Formula	Symmetry	Case	Theory	Result
Ti4NiGaN2	P-6m2, no. 187	In-on-Ga substitution (In_Ga), 1 in 4	PBEsol+DMFT	largest lasting moment of a d shell in the paramagnet 0.115 μB; largest instantaneous moment of a d shell 1.551 μB
Zr3Ti3GaSb2	P-62m, no. 189	-	PBEsol+DMFT	largest lasting moment of a d shell in the paramagnet 0.089 μB; largest instantaneous moment of a d shell 1.645 μB; mass enhancement of the quasiparticles 1.110
NbPt6In	P4/mmm	-	PBEsol+DMFT	largest lasting moment of a d shell in the paramagnet 0.030 μB; largest instantaneous moment of a d shell 1.688 μB
ZrFeSb (10-10)	P6_3mc, no. 186	11.2 Å film	PBEsol+DMFT	largest lasting moment of a d shell in the paramagnet 2.639 μB; largest instantaneous moment of a d shell 2.774 μB